Calculations on GaMn$_{2}$NPd in P4/mmm with MS-PBEl (remark: not the ground state; doubtful: it relaxed to a cell whose proportions differ from the given one's by over 8%) yield a density of states N(E) averaged over approximately E$_{F}$ ± 0.2 eV of 0.582 states/eV per atom, a spin polarisation in the vicinity of the Fermi level of -10.25 % and a largest on-site spin moment of 3.447 μB.

Calculations on Al$_{2}$CoMn in P4/mmm (lattice parameters set to MnCoZn$_{2}$ values) with HSE yield a computed bandgap of 0.0 eV.

With MACE-MPA-0 (machine-learned potential), we obtain for CMo$_{2}$P$_{2}$Sr$_{2}$ in C2/m ((100) in-plane biaxial strain of +2%) a volume of 20 Å³ per atom.

With OFR2, we obtain for AlIn$_{4}$Ti$_{5}$ in P4/mmm (remark: doubtful: it includes the strain energy of another functional's geometry) a formation energy from the elements of -0.3 eV atom⁻¹.

Calculations on IrNi$_{2}$Sc$_{4}$Zn in R-3m with MACE-MPA-0 (machine-learned potential) yield a modulus of rigidity (Hill average) of 47.76 GPa, an isotropic Young's modulus in the Voigt–Reuss–Hill (VRH) scheme of 124.7 GPa, a second-order elastic constant C$_{11}$ of 168.8 GPa, a second-order elastic constant C$_{12}$ of 76.15 GPa, a second-order elastic constant C$_{13}$ of 73.98 GPa and a second-order elastic constant C$_{33}$ of 174.8 GPa.

With r²SCAN+D3(BJ), we obtain for Ga$_{7}$InSSe$_{7}$ in P3m1 (at p = 4.5 GPa) a dilatation ΔV/V of -9.719 %.

Calculations on PdAuIn4 in P4/mmm with HSE yield a volume of 23 Å³ per atom.

Calculations on S$_{3}$SeSnTa in Pm with rev-vdW-DF2 yield a formation energy from the elements of -0.7 eV atom⁻¹.

With HSE, we obtain for MnBeSe2 in P-4m2 (spins 120° spiral) a total magnetic moment per atom of 0.0 μB per atom.

With r²SCAN+rVV10, we obtain for S$_{5}$SeZr$_{3}$ in R3 a formation energy from the elements of -1.8 eV atom⁻¹.

With rVV10, we obtain for C10H4Cl2N4Se4 in P21/c a formation energy from the elements of 0.1 eV atom⁻¹.

With SevenNet-l3i5 (machine-learned potential), we obtain for CeMgNi in P-62m a formation energy from the elements of -0.2 eV atom⁻¹.

Calculations on S in R-3 (at p = 1.5 GPa) with EV93 yield a computed bandgap of 2.4 eV. Experiment gives S (native sulfur, Fddd) at ambient pressure a band gap of 2.6 eV (approximate).

With PET-OMat-S (machine-learned potential), we obtain for Nd2FeIrO6 in P4/mmm a volume of 12 Å³ per atom.

Calculations on Al$_{4}$GdO$_{12}$Y$_{3}$ in Pm with HSE yield a hole effective mass (harmonic mean over directions) of 0.988 m_0 and a largest on-site spin moment of 6.930 μB.

Calculations on AsLa$_{4}$S$_{7}$ in P-4m2 with GAM (remark: doubtful: it includes the strain energy of another functional's geometry) yield a formation energy from the elements of -1.4 eV atom⁻¹.

With GGA-PBEsol, we obtain for Co$_{2}$Mn$_{3}$Ni$_{4}$Pt$_{3}$ in P2/m (strained +2.25% in shear between [100] and [010]) an average nearest-neighbor distance of 2.531 angstrom, a d$_{min}$(Pt–first shell) of 2.535 angstrom and a longest Pt bond length in the first coordination shell of 2.663 angstrom.

Calculations on WSn2S6 in C2/m (-1% uniaxial strain along [010]) with rev-vdW-DF2 yield a volume of 22 Å³ per atom.

Calculations on La$_{3}$Sn$_{2}$Zn$_{2}$ in Immm with r²SCAN yield an a of 4.475 angstrom, a b-axis length of 4.629 angstrom, a lattice parameter c of 19.38 angstrom, a theoretical density of 6.493 g/cm3 and an average nearest-neighbor distance of 2.889 angstrom.

Calculations on Cd$_{4}$STe$_{3}$ in P3m1 with r²SCAN yield a volume of 33 Å³ per atom.

With r²SCAN, we obtain for B19 NbPt a formation energy from the elements of -0.7 eV atom⁻¹.

With r²SCAN, we obtain for AsAuSr in P-6m2 ((0001) in-plane biaxial strain of -2.4%) a density of states N(E) averaged over approximately E$_{F}$ ± 0.2 eV of 0.260 states/eV per atom, an average v$_{F}$ of 4.038 10⁵ m/s, a strain energy of 17.87 meV per atom and an average in-plane stress (tensile positive) of -4.966 GPa.

With MGGAC, we obtain for S$_{4}$Sc$_{3}$ in C2/m a computed bandgap of 0.0 eV.

Calculations on EuNiSn$_{3}$ in I4mm ((001) in-plane biaxial strain of -0.8%) with PET-OMat-S (machine-learned potential) yield a strain energy of 1.130 meV per atom and an average in-plane stress (tensile positive) of -0.892 GPa.